[VO2(C2H4NO2)(H2O)] in aqueous solution, distorted trigonal bipyramidal, singlet, ligand bound by 1 amine N and 1 carboxyl O; ligand, in any protonation state: glycinate by B3LYP-D4/C-PCM with no outer waters -> V–O(carboxyl) bond length 1.969 Å, V-N(amino) bond length 2.122 Å, V–O bond length for the oxo ligand 1.612 Å, V–O(water) bond distance 2.078 Å